DFT results

With LDA, we obtain for CSi (space group P63/mmc) a formation energy of 0.44 eV/atom. Experiment gives CSi (cubic, beta, F-43m) a formation enthalpy of -65.3 kJ/mol (298.15 K).
Calculations on AlAsBSb (space group P3m1) with PET-MAD-S 1.6 (machine-learned potential) yield a formation energy of 0.26 eV/atom.
With PBE, we obtain for LuScPCl (space group R3m) (remark: doubtful: it includes the strain energy of another functional's geometry) a formation energy of -1.46 eV/atom.
Calculations on Hf3O8Sn (space group Cmmm) with r2SCAN yield a formation energy of -3.28 eV/atom.
With optB88-vdW, we obtain for HfNi4Si4Zr (space group Cmmm) a formation energy of -0.72 eV/atom.
Calculations on In6Sn (space group C2/m) with MACE-MPA-0 (machine-learned potential) (remark: doubtful: it relaxed to a cell whose proportions differ from the given one's by over 8%) yield a formation energy of 0.00 eV/atom.
With PBE, we obtain for Li2MoO4Zr (space group P-6m2) a formation energy of -2.11 eV/atom.
With PBEsol, we obtain for CdSSeZn (space group P3m1) a formation energy of -0.61 eV/atom.
Calculations on Mo3N4Nb (space group P-6m2) with revPBE (remark: doubtful: it includes the strain energy of another functional's geometry) yield a formation energy of -0.43 eV/atom.
With PBEsol, we obtain for Cr2O3S3 (space group Cmmm) a formation energy of -0.73 eV/atom.
With PBE, we obtain for CrN7Ti3Zr3 (space group Cm) a formation energy of -1.50 eV/atom.
Calculations on cubic O3SrTi (space group Pm-3m) with PBEsol yield a formation energy of -3.24 eV/atom. In experiments on O3SrTi (Pm-3m), the formation enthalpy is -1680.7 kJ/mol (298 K).